DFT results

## AlN(0001), with three F for every four top Al atoms, reaction Al* + F* + Sn(acac)2(g) → Al(acac)* + SnF(acac)(g) at a top Al atom (originally bonded to 3 N and 3 F), 1.33 nm² cell
RPBE//r2SCAN+rVV10 results
remark: not checked against measurements; the polar slab has an unscreened field
energy of reaction for ligand uptake: -1.64 eV

## gas-phase dissociative attachment (e + SnH(OH)3 → OH⁻ + SnH(OH)2)
CCSD(T)//ωB97X-D3(BJ) results
remark: not checked against measurements
thermodynamic energy threshold E_thr at 0 K: 2.23 eV

## amorphous Al2O3 with 7.2 F per nm², reaction AlCl* + F* + HCl(g) → AlCl2* + HF(g) at a top Al atom (originally bonded to 2 O and 2 F), 1.11 nm² cell
RPBE//r2SCAN+rVV10 results
remark: not checked against measurements; a state may be metastable; one patch of a glass that a learned potential made; the surface is metastable, as it has a lower form
energy of reaction for ligand uptake: 0.24 eV

## (101)-oriented alpha-cristobalite SiO2 with 4.9 Q3 Si-OH surface sites per nm², band of the bend of OH bonded to Si (one mode per cell) at the reacting site before the step Hf-O-H* + SiCl4 → Hf-O-SiCl3* + HCl (earlier: HfCl4 binds at O-H and loses Cl as HCl, then H2O replaces the grafted group's Cl with OH, releasing HCl (three times)), 1.6 nm² cell
rev-vdW-DF2 results
remark: such values missed their lab check in r2SCAN+rVV10
ν̃_harm: 1073 1/cm

## a shorted capacitor of polar (Pca21) Hf0.5Zr0.5O2 (001) between Ti-ended TiN(111) electrodes, 8 cation planes thick, ordered alloy, rock-salt TiN strained to fit the film, abrupt single-domain model, polarization counted from cubic fluorite, with 1/2 F added for each outermost cation at its top interface, polarized toward the top interface
RPBE on r2SCAN+rVV10 geometries results
remark: not checked against measurements; sensitive to spin
out-of-plane electric field E_film (negative if opposed to the polarization P): -0.9 MV/cm

## the aqueous conversion of [FeF2(OH)(H2O)3] (distorted octahedral, sextet) to [FeF2(OH)(H2O)2] (trigonal bipyramidal, sextet), balanced by liquid water
LC-ωPBE-D3(BJ)/SMD//B3LYP-D4 with no outer waters results
remark: not checked against measurements
Gibbs energy change under standard-state conditions at 25 °C: -6.5 kJ mol⁻¹

## reaction Mo(PhEt)2* → Mo(cyclo[C(CHCH3)CHCHCHCHCH])(PhEt)* + H* on Mo(110), PhEt: ethylbenzene
RPBE//rev-vdW-DF2 results
remark: the reactant is unbound in this method, so this means little
Ea from the adsorbed reactant: 0.46 eV

## bilayer of α-In2Se3-type Ga2S3 (fourfold side down) in AbBcA CaAbC stacking, sites lettered from the bottom, anions in capitals
HSE06-D3(BJ) on r2SCAN+rVV10 geometries results
remark: not checked against measurements; sensitive to the layer spacing, which this method didn't relax
energy relative to AbBcA BcCaB stacking: 4.26 meV per unit cell

## gas-phase dissociation GaH2(NEtMe)⁻ → GaH2 + NEtMe⁻
ωB97M-V//ωB97X-D3(BJ) results
remark: not checked against measurements; the ion is at best metastable
0 K dissociation energy: 2.76 eV

## gaseous BMe3(AsH3), name: (arsine)trimethylboron
ωB97M-V//ωB97X-D3(BJ) results
remark: not checked against measurements
ionization energy without geometry relaxation: 10.12 eV
AIE: 9.03 eV
AEA (anion consists of loosely bound fragments): 0.22 eV
vertical detachment energy of the anion (weakly bound fragments): 2.34 eV

## gaseous TaCl4(NEt2), name: tetrachloro(diethylamido)tantalum
binary-encounter-Bethe (BEB) theory on Hartree-Fock orbitals with an ωB97M-V threshold results
remark: not checked against measurements; Hartree-Fock's electronic state may differ from DFT's
total electron impact ionisation cross-section at 70 eV: 27.6 Å²
total electron impact ionisation cross-section at 100 eV: 26.9 Å²
total electron impact ionisation cross-section at 200 eV: 21.3 Å²
total electron impact ionisation cross-section at 500 eV: 12.4 Å²
total electron impact ionisation cross-section at 1000 eV: 7.53 Å²

## gaseous Te(NCO)2, name: bis(isocyanato)tellurium
ωB97M-V without VV10//ωB97X-D3(BJ) results
permanent electric dipole moment: 2.77 D

## Y2O3 (amorphous), reaction Y-O + HF → Y-F + H-O of one molecule with one Y-O bond, at one 2.21 Å bond picked as typical, with the attacked Y bonded to 6 O, and the leaving O to 4 Y at angles of 94°, 106° and 132° to the bond, before the molecule comes
r2SCAN+rVV10 results
remark: a learned potential made the glass
Bader atomic charge Q of the attacked yttrium centre: 2.18 e
Bader charge q(O) of the leaving atom: -1.44 e

## a-InGaZnO4, O atom (bonded to 1 In, 2 Ga and 1 Zn; 3.36 Å from the defect) at an O vacancy holding one H (charge -1; as H on metal; the missing O was bonded to 1 In, 2 Ga and 1 Zn; nearest metals Ga at 2.0 Å, Zn at 2.0 Å, Ga at 2.2 Å, In at 2.4 Å and Zn at 3.3 Å)
LAK on r2SCAN geometries results
remark: such values missed their lab check; a learned potential made the glass; it may ionize in a larger cell; metals trap two of the electrons, and in HSE06 such forms are almost never as stable as charge +1
nuclear quadrupole coupling constant C_Q of ¹⁷O: -3.07 MHz

## reactant complex of the gas-phase reaction Mo(cyclo[CH2CHCHCHCHCHCH])(CO)2 + cyclo[NHSiH2NHSiH2] → MoH(cyclo[CH2CHCHCHCHCHCH])(cyclo[NSiH2NHSiH2])(CO)2, singlet; second reactant: a molecular model of a silazane ring of two Si; surface modeled: silicon nitride
r2SCAN-D4//ωB97X-D3(BJ) results
remark: not checked against measurements; a structure keeps a stray imaginary mode
relative enthalpy at 298 K (vs. separated reactants): -119.0 kJ mol⁻¹

## hexagonal tungsten carbide (WC) (P-6m2), freestanding 0.87-nm-diameter nanowire oriented along the [0001] direction, 16 atoms per repeat, as W8C8, 300 K, current along the wire
r2SCAN results
remark: not checked against measurements; magnetic here, unlike the bulk, perhaps spuriously
ballistic conductance at -0.2 eV relative to the Fermi level: 5.58 G₀
ballistic conductance at -0.1 eV relative to the Fermi level: 5.18 G₀
ballistic conductance at +0.1 eV relative to the Fermi level: 8.17 G₀
ballistic conductance at +0.2 eV relative to the Fermi level: 8.30 G₀